Computed values

Q: What does r2SCAN+rVV10 give for one Ru adatom on strained Cu(111) (εxx = εyy = +3%)?
A: The distance to the nearest Cu atom (at the easiest hop's saddle) is 2.39 Å, the height above the clean surface's outermost atom (at the easiest hop's saddle) is 1.80 Å, the Bader charge (at the easiest hop's saddle) is 0.06 e and the magnitude of its Hirshfeld spin moment (at the easiest hop's saddle) is 2.58 μB.